α-cristobalite SiO2(101) with 4.9 single silanols per nm², reaction O-Si(SiCl3)Cl2* + iPrOH → O-Si(SiCl3)Cl(OiPr)* + HCl (co-reactant's ligand exchange; following O-H* + Si2Cl6 → O-Si(SiCl3)Cl2* + HCl; the grafted Si is bonded to one O of the surface; SiCl3 = trichlorosilyl), 1.63 nm² cell by transition-state theory on r²SCAN+rVV10 (remark: this method missed its lab check on barriers; a higher saddle may lie on the way) => log10 of the rate constant of crossing the barrier in s⁻¹ (from the adsorbed state, 300 °C) 6.5, log10 of the rate constant of crossing the barrier in s⁻¹ (from the adsorbed state, 400 °C) 7.3